Computed values

Q: What does r2SCAN+rVV10 give for K2Sn2O3 [P41212]?
A: The mass per unit volume is 4.19 g cm⁻³, the decomposition energy ΔEd (compound minus competing phases) is -45 meV per atom and the cohesive energy is 4.11 eV per atom.
Measurements on K2Sn2O3 (rhombohedral, R-3m) find a density of 3.98 g/cm³.

Task: estimate the r2SCAN result for Ba11As4Se5 [C2].
Answer: mass per unit volume 5.03 g cm⁻³, decomposition energy ΔEd (compound minus competing phases) 45 meV per atom and cohesive energy 4.15 eV per atom

Q: What does r2SCAN give for tetragonal TaRu?
A: The mass per unit volume is 14.89 g cm⁻³, the decomposition energy ΔEd (compound minus competing phases) is 76 meV per atom, the cohesive energy is 7.48 eV per atom and the N(EF) is 0.92 per eV per atom.
In experiments on TaRu (P4/mmm), the density is 14.83 g/cm³ (L1_0).

Task: estimate the r2SCAN result for MnFe6Co [P4/mmm].
Answer: mass per unit volume 7.90 g cm⁻³, decomposition energy ΔEd (compound minus competing phases) 56 meV per atom, cohesive energy 4.51 eV per atom and N(EF) 0.65 per eV per atom

Q: What does r2SCAN+rVV10 give for Ag2PbMgS4 [I-4]?
A: The mass per unit volume is 4.92 g cm⁻³, the decomposition energy ΔEd (compound minus competing phases) is 130 meV per atom and the cohesive energy is 3.46 eV per atom.

Task: estimate the r2SCAN result for Sr2Si5N8 [Pmn21].
Answer: mass per unit volume 3.90 g cm⁻³, decomposition energy ΔEd (compound minus competing phases) -48 meV per atom and cohesive energy 5.74 eV per atom

Task: estimate the r2SCAN+rVV10 result for Cs2Th2As3 [R-3m].
Answer: mass per unit volume 5.70 g cm⁻³, decomposition energy ΔEd (compound minus competing phases) 6 meV per atom, cohesive energy 4.48 eV per atom and N(EF) 0.33 per eV per atom

Task: estimate the r2SCAN+rVV10 result for Y5Ag2Sb2 [Cmce].
Answer: mass per unit volume 6.16 g cm⁻³, decomposition energy ΔEd (compound minus competing phases) 70 meV per atom, cohesive energy 4.46 eV per atom and N(EF) 0.58 per eV per atom

Q: What does r2SCAN+rVV10 give for TcHg7GeAs6P6 [R3]?
A: The mass per unit volume is 7.45 g cm⁻³, the decomposition energy ΔEd (compound minus competing phases) is 287 meV per atom, the cohesive energy is 2.49 eV per atom and the N(EF) is 0.18 per eV per atom.

Task: estimate the r2SCAN result for Fe3Ni9Zn2P7 [P-6].
Answer: mass per unit volume 7.11 g cm⁻³, decomposition energy ΔEd (compound minus competing phases) 83 meV per atom, cohesive energy 4.31 eV per atom and N(EF) 0.47 per eV per atom

Task: estimate the r2SCAN result for Al4SnSb2Te [P-42m].
Answer: mass per unit volume 4.14 g cm⁻³, decomposition energy ΔEd (compound minus competing phases) 48 meV per atom and cohesive energy 3.33 eV per atom

Task: estimate the r2SCAN result for Zn3Ge7P6 [I-43m].
Answer: mass per unit volume 4.48 g cm⁻³, decomposition energy ΔEd (compound minus competing phases) 7 meV per atom and cohesive energy 3.45 eV per atom

Q: What does r2SCAN give for LaCu3O4 [Pm-3n]?
A: The mass per unit volume is 6.89 g cm⁻³, the decomposition energy ΔEd (compound minus competing phases) is 65 meV per atom, the cohesive energy is 4.95 eV per atom and the N(EF) is 0.34 per eV per atom.

Q: What does r2SCAN give for WRe4C3 [P-6m2]?
A: The mass per unit volume is 17.81 g cm⁻³, the decomposition energy ΔEd (compound minus competing phases) is 10 meV per atom, the cohesive energy is 7.72 eV per atom and the N(EF) is 0.21 per eV per atom.

Q: What does r2SCAN+rVV10 give for Bi2O5 [C2/c]?
A: The mass per unit volume is 8.90 g cm⁻³, the decomposition energy ΔEd (compound minus competing phases) is 208 meV per atom, the cohesive energy is 3.57 eV per atom and the N(EF) is 0.04 per eV per atom.

Q: What does r2SCAN give for K2Hg3C22 [Cmmm]?
A: The mass per unit volume is 4.20 g cm⁻³, the decomposition energy ΔEd (compound minus competing phases) is 37 meV per atom, the cohesive energy is 6.34 eV per atom and the N(EF) is 0.19 per eV per atom.

Q: What does r2SCAN give for Fe2TaN3 [Cmc21]?
A: The mass per unit volume is 7.81 g cm⁻³, the decomposition energy ΔEd (compound minus competing phases) is 154 meV per atom and the cohesive energy is 5.76 eV per atom.

Q: What does r2SCAN give for HfNb2C3 [P63/mmc]?
A: The mass per unit volume is 9.54 g cm⁻³, the decomposition energy ΔEd (compound minus competing phases) is 70 meV per atom, the cohesive energy is 7.74 eV per atom and the N(EF) is 0.28 per eV per atom.

Q: What does r2SCAN+rVV10 give for chalcopyrite LiInTe2?
A: The mass per unit volume is 4.77 g cm⁻³, the decomposition energy ΔEd (compound minus competing phases) is -33 meV per atom and the cohesive energy is 3.05 eV per atom.
Experimentally, it has a density of 4.87 g/cm³ (tetragonal).

Q: What does r2SCAN give for Ni2TaAl [Fm-3m]?
A: The mass per unit volume is 10.36 g cm⁻³, the decomposition energy ΔEd (compound minus competing phases) is 16 meV per atom, the cohesive energy is 5.66 eV per atom and the N(EF) is 0.51 per eV per atom.

Q: What does r2SCAN give for alpha-LiAlO2?
A: The mass per unit volume is 3.41 g cm⁻³ and the decomposition energy ΔEd (compound minus competing phases) is -80 meV per atom.
In experiments on it, the density is 3.4 g/cm³ (α, theoretical density).

Task: estimate the r2SCAN+D4 result for H2Si2O3 [Ccc2].
Answer: mass per unit volume 1.92 g cm⁻³ and decomposition energy ΔEd (compound minus competing phases) 34 meV per atom
In experiments on H2Si2O3 (R-3), the density is 1.88 g/cm³ (293 K).

Q: What does r2SCAN give for K2TaNbO6 [Pm]?
A: The mass per unit volume is 5.79 g cm⁻³ and the cohesive energy is 6.16 eV per atom.

Task: estimate the r2SCAN result for LiMg9Zr10N20 [I-4].
Answer: mass per unit volume 5.15 g cm⁻³, decomposition energy ΔEd (compound minus competing phases) 32 meV per atom, cohesive energy 5.80 eV per atom and N(EF) 0.17 per eV per atom

Q: What does r2SCAN+rVV10 give for Pt15Hg2Pb4Bi8Te2 [R-3m]?
A: The mass per unit volume is 14.64 g cm⁻³, the decomposition energy ΔEd (compound minus competing phases) is 41 meV per atom, the cohesive energy is 4.46 eV per atom and the N(EF) is 0.41 per eV per atom.

Q: What does r2SCAN give for RuIr4Pd2Hg2CdGa6 [Pmm2]?
A: The mass per unit volume is 13.44 g cm⁻³, the cohesive energy is 4.27 eV per atom and the N(EF) is 0.26 per eV per atom.

Task: estimate the r2SCAN+rVV10 result for CuMg2AlTe4 [Pc].
Answer: mass per unit volume 4.48 g cm⁻³, decomposition energy ΔEd (compound minus competing phases) 21 meV per atom and cohesive energy 3.38 eV per atom

Task: estimate the r2SCAN result for Sr12RuGe3H6O4 [Im-3].
Answer: mass per unit volume 4.62 g cm⁻³, decomposition energy ΔEd (compound minus competing phases) 35 meV per atom and cohesive energy 3.85 eV per atom

Task: estimate the r2SCAN+rVV10 result for ZnP2 [P42/ncm].
Answer: mass per unit volume 3.66 g cm⁻³, cohesive energy 2.98 eV per atom and N(EF) 0.312 per eV per atom
Experimentally, ZnP2 (β, monoclinic, P21/c) has a density of 3.55 g/cm³.

Task: estimate the r2SCAN+U result for WO3 [P6/m].
Answer: mass per unit volume 6.73 g cm⁻³ and decomposition energy ΔEd (compound minus competing phases) 11 meV per atom
As measured, WO3 (P21/c) has a density of 7.16 g/cm³ (specific gravity).

Q: What does r2SCAN give for Ba5In2NbO10 [P4/mmm]?
A: The mass per unit volume is 6.32 g cm⁻³, the decomposition energy ΔEd (compound minus competing phases) is 77 meV per atom, the cohesive energy is 5.42 eV per atom and the N(EF) is 0.06 per eV per atom.

Q: What does r2SCAN give for Ta5Ag [C2/m]?
A: The mass per unit volume is 15.61 g cm⁻³, the decomposition energy ΔEd (compound minus competing phases) is 27 meV per atom, the cohesive energy is 7.09 eV per atom and the N(EF) is 1.05 per eV per atom.